Computed values

Task: estimate the HSE06 hybrid DFT result for GaMgNi2 (P6_3/mmc).
Answer: formation energy -0.3 eV per atom

Task: estimate the r2SCAN meta-GGA result for AuMgO2 (C2/m).
Answer: formation energy -1.3 eV per atom

Q: What does MACE-MPA-0 (machine-learned potential) give for VZn3 (Pm-3m)?
A: The formation energy is 0.0 eV per atom.

Task: estimate the DFT (PBEsol) result for CGe2NbPb2 (I-4m2).
Answer: formation energy 0.9 eV per atom

Q: What does r2SCAN meta-GGA give for Ge7Sn3 (Imm2)?
A: The formation energy is 0.1 eV per atom.

Task: estimate the DFT-LDA result for LiYPdGe (F-43m).
Answer: formation energy -0.8 eV per atom

Task: estimate the DFT (PBEsol) result for C2Ge2La2PbSiW4 (I4mm).
Answer: formation energy -0.2 eV per atom

Q: What does DFT-LDA give for Au2BiIn2Sb (P-4m2)?
A: The formation energy is -0.1 eV per atom.